Task: estimate the r2SCAN result for silicon on the carbon site near the interface of nitrided SiO₂ on 4H-SiC(112̄0) (5.3 Å into the 4H-SiC from interface 2, at a site bonded to 4 Si) (remark: one site in one model; shallow levels aren't counted).
Answer: favoured charge state with the Fermi energy at the 4H-SiC VBM 1 e and defect charge state with the Fermi level at the conduction band edge of 4H-SiC 0.00 e

Task: estimate the HSE06 result for interstitial carbon close to the interface of Al₂O₃ with the (0001) face of 4H-SiC (1.1 Å into the amorphous Al2O3 from interface 1, the Si face, (0001), of 4H-SiC against Al2O3, bonded to 1 Al + 2 O at charge +2, bonded to 3 Al + 1 O at charge -2) (remark: one site in one model; shallow levels aren't counted; includes a wider rearrangement of the stack; the defect moves or rebonds away from this site; its depth differs with its charge).
Answer: favoured charge state with the Fermi energy at the 4H-SiC VBM 2 e and defect charge state with the Fermi level at the conduction band edge of 4H-SiC -2 e